Fe3Co4Ge (No. 123) (under 4 GPa pressure) was studied in HSE, where its calculated band gap Eg equals 0.00 eV.